Simulation summary

Co2 Ni1 Si3 V3 [P3m1, No. 156], +0.8% axial strain in the [1-100] direction / DFT-PBE / mean transverse strain -0.211 %
Pb2TiSnO6 [Pmm2], at 2 GPa / DFT-PBEsol / hole mass (harmonic mean over directions) 0.548 m_e
hexagonal Na3Sb [P63/mmc, No. 194], uniaxial [1-100] strain of +3%, laterally clamped / DFT (r2SCAN) / energy relative to the unstrained cell 2.866 meV/atom / uniaxial stress, positive in tension 1.100 GPa
BN, sheet, +0.8% biaxial strain in its plane / DFT-PBE / ionization potential 5.84 eV